r2SCAN+SOC predicts that Zr substituting for Hf (10-fold site) in Hf4Ni3P8 [P-4m2] (12.5% Zr) has a density of electronic states g(E) within roughly 0.4 eV on either side of the Fermi level of 0.395 states/eV per atom.